With SCAN+rVV10, we obtain for Na3LiTi4Ir4Sn4 in P-43m a m_h* (harmonic average over directions) of 0.694 mₑ and a median optical transition energy of 3.143 eV. With r2SCAN meta-GGA, we obtain for a vanadium substitutional on Mo (next to 6 Ge and 4 Si) in WMo2Ge3Si3 in Cm (1 out of 6) a DOS within ~0.4 eV of E_F of 0.211 states/eV per atom. Calculations on a P substitutional on Se (P_Se) in germanium diselenide in C2/m (1 out of 24) with DD-r2SCANH yield a calculated largest gap near E_F of 2.122 eV, a calculated energy gap between occupied and unoccupied states of 2.122 eV, a net spin magnetisation per cell of 1 μ_B and a maximum site-projected spin moment of 0.376 μ_B. In the lab, undoped GeSe2 (amorphous) shows an optical gap of 2.1 eV (298 K). Calculations on a neutral Se antisite on the Cu site (Se_Cu) in CuGePSe in R3m (calculated in a cell of 28 atoms) with r2SCAN meta-GGA yield an average outward relaxation of the first-neighbor shell around the defect of 0.193 Å and a displacement d_max of the most displaced host atom of 0.782 Å. With HSE06 hybrid DFT, we obtain for Zr6Ga2Al in P-62m a DOS within ~0.2 eV of E_F of 0.796 states/eV per atom. With r2SCAN meta-GGA, we obtain for LaY2In3 in P4/mmm a lattice constant a of 3.807 Å, a unit-cell edge length c of 11.56 Å, a density of 6.554 g/cm^3, an average nearest-neighbor distance ⟨d_NN⟩ of 3.279 Å and a smallest interatomic separation of 3.245 Å. With optPBE-vdW, we obtain for a neutral P antisite on the As site (P_As) (site 1 of 3) in Ga8PAs7 in Fmm2 (32-atom cell, chemical potentials of the pure elements) (remark: doubtful: it includes the strain energy of another functional's geometry) a formation enthalpy of -0.3 eV. With vdW-DF-cx, we obtain for MgSc3In in Cmcm a DOS within ~0.2 eV of E_F of 1.232 states/eV per atom.